compound	space group	case	theory	result
gas-phase formation of BH2Br and HBr from BHBr2 and H2 by protonolysis	-	-	ωB97X-D3(BJ)	B-H bond length in the first product (bond formed by the reaction) 1.19 Å; BO_Mayer(B–H) of the new bond in product 1 0.98; B Hirshfeld charge (first product) 0.15 e; r(H–Br) for the bond formed in the second product 1.42 Å; H–Br Mayer bond order in the second product (new bond) 0.99
alpha-Al2O3	R-3c	Ir on Al's site, charge +3, spin 3/2, about C3 symmetry, nucleus: O with 1 Ir at 1.87 Å and 3 Al at 1.93 to 2.12 Å, 1.87 Å from the atom with the most spin, mean of 3 alike	HSE	p-orbital spin population in the atom's PAW sphere 0.237 electrons